Computed values

At the DFT (r2SCAN) level, Ba3ZrHf2O9 [#123] shows a me* of 0.55 mₑ. According to DFT-PBE, ordered Hf0.25Zr0.25Ti0.5O2 [#21] (-3% [010] uniaxial strain) has a me* of 0.75 mₑ. According to DFT (r2SCAN), Ca2AsH [#187] (P = 6 GPa) has a me* of 1.31 mₑ. At the WC level, wurtzite GaP [#186] shows a me* of 0.18 mₑ. Experimentally, GaP (F-43m) has an electron mass of 0.25 m_e (n-type, cyclotron mass, B along [100], pulsed-field cyclotron resonance). At the DFT-PBEsol level, monoclinic WO3 [#14] (remark: doubtful) shows a me* of 0.44 mₑ. Experimentally, WO3 (P21/c) has an electron mass of 0.9 m_e (298 K, approximate value). According to vdW-DF-cx, TiO2-II [Pbcn] (+1% uniaxial strain along [010]) has a me* of 1.95 mₑ. As measured, unstrained TiO2 (anatase, I41/amd) has an electron mass of 1 m_e (approximate). At the WC level, ordered In0.2Ga0.8P [#44] (+4.5% [100] uniaxial strain) shows a me* of 0.07 mₑ. According to LAK, Pb2MoO5 [C2/m] (+1% uniaxial strain along [010]) has a me* of 1.07 mₑ.